formula; case; theory; remark; log10 of the ZPE-corrected reverse rate constant in s⁻¹ at 125 °C; log10 of the ZPE-corrected reverse rate constant in s⁻¹ at 400 °C
an O vacancy near the interface of amorphous Al2O3 on β-Ga2O3(-201); 1.1 Å into the β-Ga2O3 from interface 1, total charge +2, reaction: H in the O vacancy + H on a nearby anion → the vacancy + H2; HSE06 + transition-state theory with a kT/h prefactor; "one path at one site in one model; not checked against measurements"; 10.5; 11.7
O vacancy near the interface of m-HfO2(001) on a-SiO2; 0.2 Å into the monoclinic HfO2 from interface 1, total charge +1, reaction: H in the O vacancy → the vacancy + H on a nearby anion; HSE06 + transition-state theory with a kT/h prefactor; "one path at one site in one model; a route with other bond changes is lower; an end point may not be fully relaxed; not checked against measurements"; 6.7; 9.5
SiO2/Si(110); Si dangling bond (backed by three Si, a centre of the Pb family) near the interface, 0.9 Å into the Si from interface 1, total charge 0, reaction: Si• + HCl → Si-Cl + H; HSE06 + transition-state theory with a kT/h prefactor; "one path at one site in one model; the released atom ends up bonded, not free; not checked against measurements"; -0.8; 5.0
a Si dangling bond (backed by three C) near the interface of SiO2 on the polar faces of 4H-SiC; 0.8 Å into the 4H-SiC from interface 1, the Si face, (0001), of 4H-SiC against SiO2, total charge 0, reaction: Si• + HCl → Si-Cl + H; HSE06 + transition-state theory with a kT/h prefactor; "one path at one site in one model; the released atom ends up bonded, not free; an end point may not be fully relaxed; not checked against measurements"; -15.6; -3.7
O vacancy near the amorphous HfO2/amorphous In3GaZn2O8 interface; 0.5 Å into the amorphous In3GaZn2O8 from interface 2, total charge +1, reaction: H in the O vacancy → the vacancy + H on a nearby anion; r²SCAN + transition-state theory with a kT/h prefactor; "one path at one site in one model; may include a change elsewhere in the stack; the products have a lower arrangement; not checked against measurements"; 10.7; 11.8
dangling bond on an In atom bonded to two P and one O, close to the interface of In-terminated InP(001) with Al2O3; 0.4 Å into the InP from interface 2, the lower cation-terminated (001) face of InP against Al2O3, total charge 0, reaction: In-H → bare In + H in a nearby bond; r²SCAN + transition-state theory with a kT/h prefactor; "one path at one site in one model; the bonds that change differ from those named; the products have a lower arrangement; not checked against measurements"; 2.6; 7.0
host-network oxygen near the interface of a-InGaZnO4 covered by a-SiO2 (model 2); 6.4 Å into the amorphous InGaZnO4 from interface 2, total charge +1, reaction: O-H → H on another O, sought towards the channel's middle; HSE06 + transition-state theory with a kT/h prefactor; "one path at one site in one model; may include a change elsewhere in the stack; the products have a lower arrangement; not checked against measurements"; 7.2; 9.8
an O vacancy near the interface of amorphous HfO2 on amorphous InGaZnO4; 5.7 Å into the amorphous HfO2 from interface 1, total charge +2, reaction: H in the O vacancy + H on a nearby anion → the vacancy + H2; r²SCAN + transition-state theory with a kT/h prefactor; "one path at one site in one model; the products have a lower arrangement; not checked against measurements"; 9.9; 11.3
Si dangling bond back-bonded to three Si atoms near the Si2N2O/Si(001) interface; 1.0 Å into the Si from interface 2, total charge 0, reaction: Si• + H2 → Si-H + H; RPBE + transition-state theory with a kT/h prefactor; "one path at one site in one model; the released atom ends up bonded, not free; an end point may not be fully relaxed; the path dips below its end; the same calculation in HSE06 missed its lab check"; 2.9; 7.2
regular In–O bond near the amorphous Al2O3/bixbyite In2O3(001) heterojunction; 0.3 Å into the amorphous Al2O3 from interface 1, total charge 0, reaction: In-O + H2 → In-H + H-O; r²SCAN + transition-state theory with a kT/h prefactor; "one path at one site in one model; the bonds that change differ from those named; the products have a lower arrangement; not checked against measurements"; 5.9; 9.0
O vacancy near the amorphous Al2O3/amorphous InGaZn4O7 interface; 6.7 Å into the amorphous InGaZn4O7 from interface 2, total charge 0, reaction: the O vacancy + H2 → 2 H on its cations; r²SCAN+rVV10 + transition-state theory with a kT/h prefactor; "one path at one site in one model; the products have a lower arrangement; not checked against measurements"; 3.1; 7.3
a Ge dangling bond (backed by two Si and one Ge) near the interface of SiO2 on relaxed Si0.75Ge0.25(001); 0.9 Å into the Si0.75Ge0.25 from interface 1, total charge +1, reaction: Ge-H + H on an anion → bare Ge + H2; HISS + transition-state theory with a kT/h prefactor; "one path at one site in one model; the same calculation in HSE06 missed its lab check"; 6.9; 9.6